[HSE06+D3] monoclinic P4Se3S3 in P21, no. 4: enthalpy of mixing ΔH_mix from the P21/c end members P2S3 and P2Se3 = 3.266 meV atom⁻¹